Computed values

La6GeSi2 (Immm, no. 71) by r²SCAN → N(EF) 0.90 per eV per atom
intermetallic Cu4Au5Ga (P4/mmm, no. 123) by r²SCAN → N(EF) 0.29 per eV per atom
Y8Si3PTe4 (R-3m, no. 166) by r²SCAN+rVV10 → N(EF) 0.18 per eV per atom
intermetallic SrAcPd2 (Amm2, no. 38) by r²SCAN → N(EF) 0.52 per eV per atom
NbSe3 (P21/m) by r²SCAN+rVV10 → N(EF) 0.29 per eV per atom
intermetallic YPtCuGa2 (P4/nmm, no. 129) by r²SCAN → N(EF) 0.56 per eV per atom
HoNiB4 (holmium nickel boride) (I4/mmm, no. 139) by r²SCAN → N(EF) 0.28 per eV per atom
ordered InSb0.5As0.5 (P-4m2, no. 115) by r²SCAN+rVV10 → N(EF) 0.002 per eV per atom
Sr2CuRuO6 (strontium copper ruthenium oxide) (I4/m, no. 87) by r²SCAN+U → N(EF) 0.48 per eV per atom
Sc5Mg2Pt2In (P4/mbm) by r²SCAN → N(EF) 0.73 per eV per atom
Hf2TiAuC (hafnium titanium gold carbide) (P4/mmm, no. 123) by r²SCAN → N(EF) 0.36 per eV per atom
A15 Nb3Sn (Pm-3n, no. 223) by r²SCAN → N(EF) 1.38 per eV per atom